Simulation summary

PBE0-D3(BJ)/SMD//B3LYP-D4 gives aqueous-phase scission of the aluminum–oxygen bond in AlCl₂(H₂O)-OAl(OH)₂(H₂O) (a molecular model for Al₂O₃) by the F⁻ ion (3 extra explicit H2O, [etchant] = 1 M, incoming ligand coordinates to the metal first) (remark: this method missed its lab check; includes the metal's uptake of water; the metal may hold too few waters; forms with a further bridge, which can be much lower, were left out) a relative Gibbs energy of the pre-reactive complex (25 °C, separated reactants as zero) of -20.7 kJ mol⁻¹, a Gibbs free energy of the first transition state (Al-F bond formation and H transfer) relative to the separated reactants at 25 °C of 17.3 kJ mol⁻¹, an intermediate free energy referenced to the free reactants (bond not yet broken, entering group other than water bonded to the metal, 25 °C) of -54.9 kJ mol⁻¹, a G(TS2) − G(separated reactants) for the Al–O bond-breaking step at 25 °C of -15.7 kJ mol⁻¹ and a ΔG of the product complex vs. separated reactants (25 °C) of -36.8 kJ mol⁻¹.

r2SCAN+rVV10 gives the band of the O-H stretch of weakly hydrogen-bonded OH bonded to Si (one mode per cell) at the reacting site before the step Hf-O-H* + ZnEt2 → Hf-O-ZnEt* + C2H6 (earlier: HfCl4 binds at O-H and loses Cl as HCl, then H2O replaces the grafted group's Cl with OH, releasing HCl (three times)) on α-cristobalite SiO2(101) with 4.9 single silanols per nm² (1.6 nm² cell) (remark: such values missed their lab check in r2SCAN+rVV10) a harmonic frequency ω of 3777 cm⁻¹ and a harmonic band position after H → D exchange of 2751 cm⁻¹.

RPBE predicts that a single vacancy next to a substitutional Ta impurity in fcc Ni (at the global minimum of its migration energy profile) has a local magnetic moment on the solute atom of -0.2 μB and a change in total magnetic moment due to the defect of -5.0 μB.

harmonic transition-state theory on r2SCAN+rVV10//rev-vdW-DF2 predicts that loss of SiH₃ from adsorbed Si₃H₈, giving SiH₃SiH₂* and SiH₃*, on Si-terminated NbSi₂(101̄2) already carrying 7.8 CH₃O per nm² (periodic surface cell of 1.53 square nanometres) (remark: the same calculation in rev-vdW-DF2 missed its lab check on clean surfaces' barriers; the surface itself rearranges; only an estimate, as no saddle converged) has a decadic logarithm of the reactive sticking coefficient at 300 °C in the absence of blocking by the layer of -24.0.

TASK gives H_i near the interfaces of ZrO₂ with a SiO₂ interlayer on Si(001) (0.4 Å into amorphous ZrO₂ from interface 2, the first SiO₂/ZrO₂ interface, bonded to 1 O at charge +1 and to 2 Zr at charge -1) (remark: one site in one model; shallow levels aren't counted; includes a wider rearrangement of the stack; its depth differs with its charge) an equilibrium charge state at EF = E_VBM of Si of 1 e and a stable charge q with the Fermi energy at the bottom of the Si conduction band of -1 e.

ωB97M-V/SMD//B3LYP-D4 predicts that HF-induced Ga–O bond scission in Ga(OH)₂(H₂O)-OSi(OH)₃ (a cluster representing gallium silicate) in water (3 extra explicit H2O, [etchant] = 1 M, incoming ligand coordinates to the metal first) (remark: this method missed its lab check; includes the metal's uptake of water; the metal may hold too few waters; forms with a further bridge, which can be much lower, were left out) has a ΔG of the product complex vs. separated reactants (25 °C) of -18.7 kJ mol⁻¹.

HSE gives Pd on the Si site in β-Si₃N₄ (#176) (charge -3, spin 1/2, about C1 symmetry, nucleus: N with 3 Si at 1.72 to 1.80 Å, 3.03 Å from the atom with the most spin) a principal component of A(¹⁴N) with the smallest absolute value of 3.92 MHz, a ¹⁴N principal hyperfine coupling constant (middle by magnitude) of 3.99 MHz, a largest-magnitude principal value of the ¹⁴N hyperfine tensor of 5.35 MHz and a core contribution to A_iso(¹⁴N) of -0.25 MHz.

a mean-field microkinetic model on RPBE//rev-vdW-DF2 (worse than guessing on published processes) predicts that the TiN film grown by thermal ALD from sequential TiBr₄ and N₂H₄ exposures, in that order, on N/Ti-terminated TiN(100) (doses: 10 Pa for 2 s then 100 Pa for 10 s, with 5 s purges) (remark: this model missed its lab check; the model lacks some of a nitride's states, so a lack of growth may be false; no growth of TiN; that may be false, as this functional puts deposition too far uphill) has a net N loading per cycle at T = 400 °C of 0.0051 atoms/nm² and a net Ti loading per cycle at T = 400 °C of 0.0051 atoms/nm².

HSE06 ΔSCF on r2SCAN+rVV10 geometries predicts that an O atom (bonded to C and Hf, and to Al of the surface) of intact adsorbed Hf(OEt)4 on amorphous Al₂O₃ with 7.2 OH groups/nm² (coverage 0.45 × 10¹⁴ cm⁻²) (remark: its lab check passed, but had no case like this; one small patch, and a learned potential made the glass; the surface is metastable, as it has a lower form; a bond of the surface opens) has an EB(O 1s) (adsorbate-free surface E_vac = 0, calibrated to one experimental line) of 536.18 eV and a ΔEB(O 1s) relative to the substrate line of 0.19 eV.

HSE predicts that antisite P on the In sublattice next to Be on the In site in zincblende InP (lowest-energy configuration for each charge state) has a relaxation volume at charge +1, Fermi level at the top of the valence band of -39.1 Å³, a V_rel (q = +1, EF = CBM) of -24.9 Å³, a (dE_f/dε_∥)_min over orientations, (001) biaxial strain, tension positive, q = +1, EF = E_VBM of 155 meV/%, an upper bound over defect orientations of the formation energy change per unit tensile biaxial strain in the (001) plane, charge +1, Fermi level at VBM of 161 meV/%, a strain derivative of the defect formation energy for uniaxial stress along [110] (tensile strain positive), charge state +1, EF at the VBM, minimum over defect orientations of 72 meV/% and a maximum strain derivative of the defect formation energy over orientations, uniaxial tension along [110], charge state +1, Fermi level at the VBM of 84 meV/%.

rev-vdW-DF2 gives the reaction IrCp(CO)2* → Ir(cyclo[CCHCHCHCH])(CO)2* + H* on Ir(211) precovered with 7.7 O per nm² (1.82 nm² cell) (remark: further bonds break past the saddle) a stretched C-H bond length in the TS geometry (bond breaking) of 1.60 Å, a transition-state imaginary-mode wavenumber with immobile slab atoms, sign dropped of 761 cm⁻¹, a net Bader charge of the adsorbate at the transition state of 0.04 e and an E_ZPE(TS) − E_ZPE(IS) of -0.15 eV.

HSE06 ΔSCF on r2SCAN geometries predicts that a Zn atom (neighbours O at 1.94, 1.97, 2.02 and 2.08 Å; nearest metal In at 3.00 Å; 2.35 Å from the defect) at an O vacancy (charge +2; the missing O was bonded to 1 Ga and 3 Zn; nearest metals Zn at 2.4 Å, Zn at 2.5 Å, Zn at 2.6 Å, Ga at 2.7 Å and In at 3.1 Å) in amorphous oxide with a metal composition of In:Ga:Zn = 3:2:1 (remark: not checked against measurements; a learned potential made the glass; without the cell's charged background, about 0.2 eV higher per unit of positive charge) has a zinc 2p core-level binding energy minus its mean value in the film without defects of 0.28 eV.